Q: What does PBEsol give for GeMgO4Zn2 in No. 46 (lattice fixed to that of MgCdZn2O4)?
A: The mean nearest-neighbor separation is 1.984 Å and the mean distance between the germanium site and the 4 closest atoms is 2.148 Å.

Q: What does PBE give for γ-cuprous chloride?
A: The ρ is 4.116 g/cc, the mean nearest-neighbor separation is 2.350 Å, the unit-cell parameter a is 5.426 Å and the mean distance between the chlorine site and the 4 closest atoms is 2.350 Å.
As measured, it has a density of 4.14 g/cm³ (nantokite, measured specific gravity) and a = 5.41 Å (cF8).

Q: What does PBE give for ordered HfSn0.25Ge0.25Si0.5O4 in No. 115 (biaxial ε_∥ = +1.5%, (001) plane)?
A: The unit-cell parameter a is 6.807 Å, the unit-cell parameter c is 6.236 Å, the ρ is 6.997 g/cc, the mean nearest-neighbor separation is 1.817 Å, the shortest Si–X distance (X in the first shell) is 1.653 Å and the longest Si–X distance (X = first-shell neighbor) is 1.659 Å.

Q: What does HSE06 give for a sheet of WS2 (+2% biaxial strain in its plane)?
A: The calculated minimum direct energy gap is 1.985 eV.